Relaxed structures from a DFT study of interstitial O at the As core of the Frank partial of vacancy type in GaAs (F-43m)

They can include metastable forms and reference structures, such as a clean host or a free molecule. Learned potentials proposed many of the starting structures, and made any amorphous part.

The host after the guest has left (308 As and 308 Ga atoms), relaxed in r2SCAN:
616
Lattice="21.3215 -21.2769 -1.8854 20.0624 21.2769 1.9412 0 0 16.0337" pbc="T T T"
Ga 26.284 -11.042 0.042
As 26.291 -8.585 0.038
As 19.376 -8.493 0.048
As 12.43 -7.909 0.044
Ga 21.698 -7.752 0.046
Ga 28.541 -7.627 0.024
As 33.065 -7.459 0.041
Ga 14.799 -7.364 0.034
Ga 7.871 -6.623 0.047
As 21.708 -5.306 0.04
As 28.517 -5.217 0.03
As 14.822 -4.926 0.01
Ga 24.009 -4.544 0.037
Ga 17.175 -4.33 0.032
As 7.916 -4.163 0.047
Ga 30.557 -3.887 0.042
Ga 3.357 -2.956 0.029
As 24.106 -2.109 0.033
As 17.232 -1.909 0.025
Ga 29.548 -1.702 0.041
Ga 19.553 -1.174 0.031
Ga 26.371 -1.227 0.022
Ga 12.546 -0.797 0.01
As 3.506 -0.472 0.021
Ga 8.417 0.109 0.05
As 19.103 -18.343 0.093
Ga 21.491 -17.581 0.099
As 21.581 -15.118 0.075
Ga 23.938 -14.34 0.07
Ga 16.944 -14.093 0.074
As 23.967 -11.876 0.054
As 16.997 -11.626 0.06
Ga 19.344 -10.944 0.059
Ga 12.426 -10.37 0.053
Ga 35.27 -6.264 0.06
As 35.276 -3.738 0.055
Ga 10.262 -3.514 0.09
Ga 37.635 -2.853 0.06
As 37.704 -0.356 0.052
As 12.866 1.644 0.375
As 10.338 -1.19 0.831
Ga 9.423 7.596 1.819
As 14.095 7.667 1.945
As 9.515 10.046 1.89
Ga 11.678 11.333 1.927
As 22.84 -8.586 2.047
As 15.914 -8.246 2.049
Ga 25.149 -7.768 2.042
Ga 18.263 -7.614 2.049
As 25.153 -5.317 2.038
As 18.286 -5.175 2.043
Ga 20.602 -4.451 2.043
Ga 27.413 -4.393 2.03
As 31.888 -4.286 2.048
Ga 13.728 -4.071 2.027
As 4.487 -3.837 2.039
Ga 6.868 -3.148 2.033
As 20.679 -2.012 2.037
As 27.735 -1.961 2.031
As 13.785 -1.648 1.999
Ga 22.991 -1.248 2.036
As 7.037 -0.63 2.037
As 34.061 -0.31 2.042
Ga 4.735 0.311 2.046
Ga 38.952 0.452 2.05
Ga 31.874 0.994 2.031
As 23 1.18 2.046
Ga 25.308 1.956 2.035
As 4.926 2.817 2.028
As 32.157 3.478 2.023
Ga 7.317 3.617 2.045
Ga 34.541 4.034 2.024
As 25.311 4.364 2.03
Ga 27.655 4.936 2.024
Ga 20.868 5.314 2.04
As 7.33 6.194 1.964
As 34.651 6.522 2.01
As 27.731 7.369 2.008
As 20.861 7.751 2.003
Ga 30.109 7.877 2.009
Ga 23.175 8.492 2.003
Ga 16.348 8.592 1.979
As 30.126 10.334 1.998
As 23.195 10.932 1.988
As 16.308 11.03 1.962
Ga 25.535 11.618 1.992
Ga 18.617 11.871 1.973
As 25.567 14.062 1.983
As 18.637 14.325 1.962
Ga 20.98 15.108 1.97
As 21.044 17.567 1.961
As 22.667 -18.407 2.116
Ga 17.935 -17.489 2.095
As 25.112 -15.145 2.087
As 18.06 -15.009 2.077
Ga 20.421 -14.276 2.079
Ga 27.452 -14.286 2.071
As 20.477 -11.813 2.062
As 27.468 -11.789 2.061
As 13.543 -11.319 2.052
Ga 22.812 -11.045 2.058
Ga 15.894 -10.7 2.061
Ga 29.69 -10.651 2.056
As 29.764 -8.183 2.052
As 8.974 -7.557 2.054
Ga 11.341 -6.996 2.07
Ga 31.892 -6.798 2.056
As 11.352 -4.549 2.075
Ga 34.052 -2.94 2.053
Ga 16.151 -1.105 2.057
As 16.303 1.294 2.095
Ga 18.56 2.102 2.064
As 18.586 4.53 2.067
Ga 14.009 5.284 2.179
As 11.559 4.837 2.607
As 12.658 1.659 3.149
As 10.827 6.952 3.694
Ga 12.902 8.303 3.93
As 12.89 10.726 3.94
As 19.971 20.878 3.944
As 12.463 -7.957 4.047
Ga 28.513 -7.592 4.042
As 21.712 -5.309 4.043
As 28.5 -5.193 4.043
Ga 24.013 -4.545 4.042
Ga 30.555 -3.887 4.049
Ga 3.339 -2.962 4.035
As 24.11 -2.111 4.04
Ga 29.548 -1.701 4.025
Ga 19.578 -1.165 4.049
Ga 26.374 -1.23 4.041
Ga 12.648 -0.68 3.965
As 3.45 -0.476 4.024
Ga 1.13 0.395 4.013
As 30.538 0.497 4.041
Ga 35.356 0.512 4.036
As 26.409 1.151 4.047
Ga 14.988 2.136 3.95
As 35.616 3.045 4.032
Ga 3.735 3.655 4.019
As 28.742 4.122 4.047
Ga 31.129 4.486 4.04
As 31.214 6.944 4.018
Ga 33.576 7.495 4.012
As 24.28 7.629 4.009
As 17.447 7.787 4
Ga 26.62 8.286 3.993
Ga 19.746 8.593 4.007
As 26.647 10.718 3.99
As 19.751 11.038 3.984
Ga 29.02 11.265 4.002
Ga 15.133 11.779 3.966
Ga 22.079 11.802 3.989
As 15.147 14.252 3.953
As 22.116 14.255 3.978
Ga 24.47 14.972 3.987
Ga 17.466 15.132 3.963
As 17.5 17.6 3.953
Ga 19.871 18.401 3.96
As 19.099 -18.343 4.107
Ga 21.486 -17.581 4.118
As 21.574 -15.117 4.091
Ga 23.929 -14.338 4.089
Ga 16.942 -14.102 4.078
As 23.955 -11.874 4.069
As 16.999 -11.635 4.061
Ga 26.268 -11.04 4.062
Ga 19.344 -10.947 4.064
Ga 12.447 -10.401 4.06
As 26.279 -8.581 4.053
As 19.379 -8.497 4.051
Ga 21.701 -7.755 4.05
As 33.074 -7.482 4.058
Ga 14.812 -7.343 4.061
Ga 7.869 -6.617 4.053
Ga 35.272 -6.269 4.069
As 14.837 -4.896 4.056
Ga 17.192 -4.322 4.058
As 7.907 -4.144 4.05
As 35.276 -3.742 4.056
Ga 10.285 -3.628 4.126
Ga 37.633 -2.852 4.067
As 17.27 -1.903 4.064
As 37.702 -0.355 4.052
Ga 8.203 0.07 4.113
As 19.577 1.267 4.094
Ga 21.876 2.024 4.052
As 8.488 2.598 4.054
As 15.198 4.515 4.111
As 21.933 4.457 4.054
Ga 24.238 5.2 4.053
Ga 17.462 5.359 4.055
Ga 10.913 3.147 4.215
As 10.338 -1.195 4.748
Ga 28.622 1.831 4.801
As 7.355 6.133 5.933
Ga 9.592 7.263 5.881
As 9.615 9.83 5.875
As 27.486 -11.813 6.05
Ga 29.718 -10.687 5.98
As 15.929 -8.275 6.047
As 29.774 -8.207 6.017
Ga 27.408 -4.383 6.048
Ga 13.718 -3.948 6.043
As 4.466 -3.849 6.043
As 20.689 -2.026 6.05
As 27.747 -1.955 6.046
As 13.795 -1.472 6.034
Ga 22.994 -1.259 6.047
Ga 4.648 0.324 6.039
Ga 31.938 0.872 6.041
As 22.958 1.168 6.049
Ga 25.235 1.917 6.041
As 4.945 2.812 6.021
As 32.155 3.413 6.032
Ga 34.528 4.023 6.033
As 25.354 4.345 6.037
Ga 27.682 5.068 6.031
As 34.649 6.511 6.018
As 13.99 7.517 5.954
As 27.716 7.464 6.016
As 20.861 7.739 6.009
Ga 30.111 7.892 6.017
Ga 16.248 8.515 5.993
Ga 23.175 8.488 6.01
As 30.137 10.343 6.006
As 23.193 10.928 5.996
As 16.281 10.976 5.973
Ga 11.686 11.295 5.954
Ga 25.539 11.597 6
Ga 18.591 11.843 5.984
As 25.569 14.048 5.991
As 18.622 14.304 5.971
Ga 20.965 15.095 5.978
As 21.029 17.556 5.97
As 22.687 -18.408 6.123
Ga 17.931 -17.487 6.107
As 25.133 -15.15 6.087
As 18.054 -15.006 6.09
Ga 20.414 -14.274 6.09
Ga 27.492 -14.322 6.071
As 20.471 -11.809 6.074
As 13.547 -11.334 6.068
Ga 22.804 -11.04 6.071
Ga 15.899 -10.722 6.064
As 22.834 -8.582 6.06
Ga 25.142 -7.761 6.054
As 8.976 -7.561 6.058
Ga 18.272 -7.628 6.058
Ga 11.363 -7.078 6.058
Ga 31.891 -6.797 6.053
As 25.149 -5.311 6.05
As 18.302 -5.195 6.052
As 11.4 -4.647 6.052
Ga 20.611 -4.461 6.05
As 31.89 -4.283 6.054
Ga 6.839 -3.17 6.062
Ga 34.069 -2.956 6.062
Ga 16.165 -1.021 6.053
As 6.908 -0.644 6.079
As 34.127 -0.34 6.053
Ga 38.935 0.452 6.064
As 16.011 1.387 6.084
Ga 18.364 2.117 6.059
Ga 7.37 3.587 6.055
As 18.507 4.541 6.087
Ga 13.895 5.067 6.082
Ga 20.813 5.298 6.054
As 12.141 3.357 6.276
As 10.357 -1.197 7.33
Ga 28.623 1.831 7.273
As 10.79 6.69 7.909
Ga 28.534 -7.622 8.03
Ga 14.814 -7.372 8.036
As 28.511 -5.213 8.04
As 14.846 -4.934 8.006
Ga 17.192 -4.325 8.045
Ga 10.289 -3.627 7.981
Ga 3.34 -2.961 8.047
As 17.267 -1.905 8.041
Ga 26.371 -1.226 8.042
As 3.446 -0.474 8.049
Ga 8.29 0.126 8.004
Ga 1.129 0.395 8.03
As 30.537 0.497 8.04
As 26.411 1.153 8.033
As 19.565 1.264 8.025
Ga 21.866 2.021 8.043
As 35.613 3.046 8.042
Ga 3.771 3.65 8.027
As 28.741 4.124 8.016
As 21.928 4.454 8.047
Ga 31.129 4.484 8.021
Ga 24.234 5.197 8.021
As 31.214 6.941 8.019
Ga 33.578 7.486 8.021
As 24.274 7.626 8.019
As 17.442 7.783 7.997
Ga 12.829 8.166 7.968
Ga 26.615 8.282 8.037
Ga 19.741 8.586 8.002
As 12.88 10.634 7.956
As 26.644 10.714 8.015
As 19.748 11.032 7.989
Ga 29.017 11.26 8.009
Ga 15.109 11.747 7.972
Ga 22.075 11.795 7.996
As 15.137 14.233 7.962
As 22.11 14.248 7.985
Ga 24.462 14.961 7.989
Ga 17.457 15.122 7.971
As 17.491 17.594 7.962
Ga 19.862 18.399 7.97
As 19.955 20.878 7.962
As 19.104 -18.343 8.112
Ga 21.493 -17.583 8.119
As 21.579 -15.118 8.093
Ga 23.936 -14.341 8.087
Ga 16.942 -14.095 8.092
As 23.963 -11.877 8.07
As 16.997 -11.628 8.078
Ga 26.281 -11.043 8.052
Ga 19.342 -10.945 8.078
Ga 12.439 -10.416 8.075
As 26.286 -8.585 8.051
As 19.376 -8.495 8.069
As 12.46 -7.973 8.066
Ga 21.697 -7.752 8.065
As 33.071 -7.479 8.061
Ga 7.872 -6.626 8.062
Ga 35.271 -6.272 8.079
As 21.709 -5.307 8.06
Ga 24.009 -4.544 8.055
As 7.915 -4.158 8.055
Ga 30.555 -3.888 8.055
As 35.276 -3.744 8.074
Ga 37.633 -2.855 8.08
As 24.108 -2.11 8.055
Ga 29.548 -1.702 8.054
Ga 19.574 -1.169 8.051
Ga 12.651 -0.585 8.076
As 37.702 -0.357 8.077
Ga 35.355 0.513 8.069
As 8.577 2.745 8.08
Ga 17.366 5.356 8.09
Ga 14.933 2.135 8.209
Ga 10.797 4.053 8.238
As 15.075 4.536 8.158
As 12.583 1.763 8.95
Ga 9.503 7.499 9.808
As 9.549 9.973 9.899
Ga 11.688 11.304 9.947
Ga 29.687 -10.645 10.026
As 29.762 -8.179 10.047
Ga 11.337 -7.011 10.039
As 11.35 -4.573 10.021
Ga 27.411 -4.39 10.043
Ga 13.728 -4.11 10.011
As 4.487 -3.84 10.046
As 27.734 -1.96 10.048
As 13.787 -1.708 9.978
Ga 16.133 -1.094 10.039
As 7.041 -0.642 10.035
Ga 4.746 0.308 10.022
As 23.001 1.178 10.044
Ga 25.309 1.953 10.044
As 4.979 2.81 10.044
As 32.157 3.477 10.041
Ga 34.541 4.033 10.045
As 25.308 4.361 10.042
Ga 27.653 4.932 10.039
Ga 20.826 5.309 10.047
As 7.367 6.165 9.974
As 34.65 6.52 10.034
As 27.728 7.364 10.024
As 14.092 7.648 9.98
As 20.847 7.746 10.018
Ga 30.106 7.871 10.024
Ga 23.164 8.486 10.019
Ga 16.338 8.58 10.002
As 30.127 10.326 10.013
As 23.189 10.928 10.004
As 16.306 11.02 9.983
Ga 25.531 11.613 10.007
Ga 18.612 11.864 9.991
As 25.566 14.058 9.996
As 18.632 14.319 9.979
Ga 20.972 15.102 9.987
As 21.031 17.561 9.977
As 22.686 -18.41 10.127
Ga 17.935 -17.488 10.113
As 25.117 -15.154 10.094
As 18.059 -15.008 10.096
Ga 20.42 -14.276 10.096
Ga 27.455 -14.295 10.061
As 20.475 -11.812 10.081
As 27.469 -11.794 10.062
As 13.541 -11.319 10.091
Ga 22.81 -11.044 10.074
Ga 15.893 -10.702 10.078
As 22.838 -8.586 10.066
As 15.913 -8.249 10.064
Ga 25.147 -7.768 10.057
As 8.968 -7.565 10.066
Ga 18.261 -7.614 10.07
Ga 31.89 -6.797 10.062
As 25.152 -5.317 10.056
As 18.286 -5.176 10.063
Ga 20.601 -4.451 10.062
As 31.888 -4.286 10.06
Ga 6.871 -3.156 10.055
Ga 34.051 -2.94 10.069
As 20.678 -2.013 10.063
Ga 22.99 -1.25 10.059
As 34.061 -0.31 10.062
Ga 38.951 0.452 10.078
Ga 31.874 0.994 10.05
As 16.271 1.307 10.054
Ga 18.532 2.102 10.053
Ga 7.409 3.59 10.078
As 18.532 4.53 10.065
Ga 13.969 5.262 10.215
As 11.572 4.724 10.765
As 10.295 -1.251 11.254
As 12.808 1.469 11.452
As 10.833 6.889 11.754
Ga 12.565 -0.881 11.937
Ga 28.513 -7.591 12.043
Ga 10.245 -3.546 12.002
Ga 29.547 -1.7 12.038
As 3.513 -0.476 12.045
Ga 1.173 0.391 12.035
Ga 21.889 2.02 12.048
Ga 15.101 2.113 12.004
Ga 3.761 3.642 12.026
As 31.212 6.944 12.035
Ga 33.574 7.495 12.04
As 24.277 7.626 12.022
As 17.444 7.779 12.024
Ga 12.894 8.261 11.965
Ga 26.617 8.282 12.007
Ga 19.743 8.59 12.028
As 12.892 10.694 11.969
As 26.642 10.713 12.004
As 19.749 11.035 12.002
Ga 29.015 11.26 12.013
Ga 15.13 11.765 11.985
Ga 22.077 11.799 12.006
As 15.146 14.242 11.972
As 22.114 14.252 11.993
Ga 24.468 14.969 12
Ga 17.465 15.127 11.982
As 17.499 17.596 11.972
Ga 19.87 18.399 11.981
As 19.969 20.876 11.98
As 19.104 -18.343 12.12
Ga 21.493 -17.584 12.126
As 21.577 -15.119 12.103
Ga 23.932 -14.341 12.096
Ga 16.942 -14.098 12.097
As 23.957 -11.877 12.081
As 16.996 -11.63 12.082
Ga 26.27 -11.04 12.065
Ga 19.343 -10.945 12.083
Ga 12.431 -10.361 12.086
As 26.28 -8.582 12.064
As 19.376 -8.495 12.072
As 12.433 -7.903 12.075
Ga 21.699 -7.754 12.07
As 33.07 -7.472 12.069
Ga 14.8 -7.355 12.074
Ga 7.858 -6.626 12.069
Ga 35.272 -6.266 12.083
As 21.71 -5.308 12.064
As 28.501 -5.192 12.053
As 14.819 -4.918 12.063
Ga 24.012 -4.546 12.061
Ga 17.172 -4.325 12.069
As 7.895 -4.167 12.067
Ga 30.555 -3.884 12.061
As 35.276 -3.74 12.072
Ga 3.359 -2.96 12.051
Ga 37.634 -2.852 12.085
As 24.108 -2.112 12.061
As 17.226 -1.903 12.07
Ga 19.548 -1.172 12.066
Ga 26.374 -1.232 12.061
As 37.702 -0.356 12.075
Ga 8.357 0.019 12.07
As 30.534 0.499 12.058
Ga 35.355 0.514 12.057
As 26.404 1.149 12.062
As 19.597 1.26 12.067
As 8.574 2.562 12.122
As 35.615 3.046 12.052
As 28.74 4.122 12.063
As 15.189 4.496 12.146
As 21.924 4.454 12.053
Ga 31.127 4.485 12.057
Ga 24.231 5.197 12.061
Ga 17.454 5.351 12.085
Ga 11.058 2.929 12.39
Ga 28.616 1.831 12.818
Ga 9.508 7.354 13.833
As 7.33 6.145 13.937
As 9.584 9.889 13.868
Ga 29.696 -10.655 13.987
As 29.767 -8.183 14.028
As 13.698 -1.566 14.019
As 4.97 2.806 14.033
As 32.154 3.415 14.049
As 25.351 4.345 14.047
Ga 27.679 5.069 14.044
As 34.648 6.514 14.042
As 13.987 7.48 14.002
As 27.715 7.466 14.032
As 20.87 7.74 14.024
Ga 30.111 7.896 14.033
Ga 16.251 8.501 14.02
Ga 23.182 8.489 14.026
As 30.132 10.348 14.022
As 23.193 10.927 14.012
As 16.278 10.966 13.995
Ga 11.678 11.312 13.959
Ga 25.537 11.594 14.015
Ga 18.592 11.84 14.002
As 25.562 14.042 14.004
As 18.624 14.303 13.989
Ga 20.97 15.097 13.995
As 21.042 17.559 13.985
As 22.686 -18.409 14.133
Ga 17.934 -17.486 14.12
As 25.126 -15.152 14.098
As 18.058 -15.005 14.105
Ga 20.418 -14.274 14.104
Ga 27.474 -14.307 14.08
As 20.475 -11.81 14.09
As 27.478 -11.802 14.062
As 13.536 -11.309 14.087
Ga 22.809 -11.042 14.085
Ga 15.894 -10.713 14.085
As 22.838 -8.583 14.076
As 15.916 -8.266 14.072
Ga 25.147 -7.764 14.07
As 8.967 -7.552 14.075
Ga 18.262 -7.625 14.075
Ga 11.322 -6.944 14.076
Ga 31.888 -6.783 14.064
As 25.152 -5.314 14.068
As 18.287 -5.19 14.067
As 11.306 -4.481 14.066
Ga 20.601 -4.461 14.067
Ga 27.413 -4.39 14.066
As 31.887 -4.272 14.068
Ga 13.681 -4.015 14.057
As 4.49 -3.837 14.061
Ga 6.875 -3.167 14.083
Ga 34.068 -2.952 14.077
As 20.672 -2.026 14.064
As 27.75 -1.96 14.064
Ga 22.982 -1.258 14.063
Ga 16.088 -1.061 14.068
As 7.083 -0.655 14.093
As 34.123 -0.338 14.07
Ga 4.777 0.303 14.052
Ga 38.951 0.453 14.079
Ga 31.934 0.874 14.059
As 22.953 1.17 14.061
As 16.161 1.347 14.064
Ga 25.232 1.915 14.056
Ga 18.475 2.104 14.062
Ga 7.383 3.592 14.067
Ga 34.526 4.025 14.053
As 18.541 4.533 14.096
Ga 20.838 5.3 14.065
Ga 14.018 5.026 14.207
As 12.073 3.452 14.705
Ga 28.616 1.833 15.291
As 10.661 6.895 15.886
Ga 1.168 0.392 16.037
Ga 3.762 3.645 16.026
As 28.738 4.127 16.032
Ga 31.127 4.487 16.037
Ga 24.246 5.199 16.037
As 31.212 6.945 16.036
Ga 33.572 7.502 16.039
As 24.281 7.629 16.036
As 17.471 7.799 16.017
Ga 12.823 8.198 15.984
Ga 19.767 8.601 16.019
As 12.867 10.657 15.966
As 26.647 10.721 16.031
As 19.759 11.043 16.007
Ga 29.021 11.269 16.026
Ga 15.108 11.753 15.987
Ga 22.085 11.806 16.013
As 15.137 14.238 15.977
As 22.12 14.257 16.002
Ga 24.474 14.972 16.005
Ga 17.46 15.125 15.988
As 17.499 17.596 15.978
Ga 19.874 18.399 15.986
As 19.979 20.877 15.977
As 30.532 0.499 16.057
Ga 35.357 0.513 16.082
As 26.404 1.154 16.052
As 19.591 1.258 16.065
Ga 21.886 2.019 16.073
As 8.56 2.831 16.124
As 35.616 3.045 16.057
As 21.944 4.453 16.064
Ga 17.479 5.38 16.12
Ga 26.621 8.288 16.054
Ga 15.224 2.129 16.161
As 15.219 4.528 16.228
Ga 10.553 4.454 16.349
